First-principles data

Formula  Case  Functional  Remark  log10 of the equilibrium fractional coverage by the intact molecule at 250 °C, ignoring reactions
amorphous HfO2 with 6.7×10¹⁴ OH/cm²  H2O adsorbed on a full inhibitor layer of butyltrihydroxysilane (bound by Si(nBu)(OH)3 + OH* → SiC4H11O3* + H2O; 4.2 per nm²), 1.19 nm² cell, gas at 10 Pa  transition-state theory on HSE06-D3(BJ)//r2SCAN+rVV10  r2SCAN+rVV10 missed its lab check on layers' densities and losses; one patch of a glass that a learned potential made; the reference surface relaxed to a lower form  -5.4
bare TiN(100) slab  (cyclopentadienyl)indium adsorbed on a full inhibitor layer of aniline (bound by aniline → C6H6N* + ½ H2; 4.5 per nm²), 1.78 nm² cell, gas at 10 Pa  transition-state theory on r2SCAN+rVV10  not checked against measurements; its electronic state is in doubt; with estimated vibrations  -10.1
methylated amorphous SiO2 (a model of SiOCH), with 2.8 Si-CH3 and 1.4 OH per nm², carrying the product of O-H* + Mo(C6H6)2 → O-Mo(C6H6)(C6H6·H)*  H2 adsorbed, 1.45 nm² cell, gas at 10 Pa  transition-state theory on rev-vdW-DF2//r2SCAN+rVV10  not checked against measurements; one patch of a glass that a learned potential made; the slab may have a lower form  -7.6
clean (111) facet of Cu  dicarbonyl(cyclopentadienyl)(ethyl)ruthenium adsorbed on a full inhibitor layer of aniline (bound by aniline → C6H6N* + ½ H2; 5.4 per nm²), less one molecule per cell,, 1.48 nm² cell, gas at 10 Pa  transition-state theory on r2SCAN+rVV10  not checked against measurements; with estimated vibrations  -9.4
clean (110) facet of W  methoxo(methyl)bis(methylcyclopentadienyl)hafnium adsorbed on a full inhibitor layer of aniline (bound by aniline → C6H6N* + ½ H2; 2.7 per nm²), 1.48 nm² cell, gas at 10 Pa  transition-state theory on optB88-vdW//r2SCAN+rVV10  not checked against measurements; with estimated vibrations  -4.4
clean (0001) facet of Ru  tris(tert-butoxy)(hydroxy)silane adsorbed on a full inhibitor layer of (dimethylamino)trimethylsilane (bound by SiMe3(NMe2) → SiC5H14N* + ½ H2; 1.9 per nm²), less one molecule per cell,, 1.57 nm² cell, gas at 10 Pa  transition-state theory on rev-vdW-DF2//r2SCAN+rVV10  not checked against measurements; with estimated vibrations  -8.0